First-principles data

crystal  case  method  remark  initial-state O 1s binding energy relative to the average for oxygen in the defect-free film [eV]  O 1s BE shift (initial state only, same atom, defective minus pristine) [eV]
low-density amorphous structure of InGaZnO4 at 4.75 grams per cubic centimetre  O atom (bonded to 1 In, 1 Ga and 1 Zn; 3.37 Å from the defect) at an O vacancy holding one H (charge +1; as H on metal; the missing O was bonded to 3 In; nearest metals In at 2.2 Å, In at 2.2 Å, In at 3.0 Å, Zn at 3.2 Å and In at 3.7 Å)  r2SCAN  not checked against measurements; a learned potential made the glass; without the cell's charged background, about 0.2 eV higher per unit of positive charge; with the core hole its sign may differ  0.09  0.17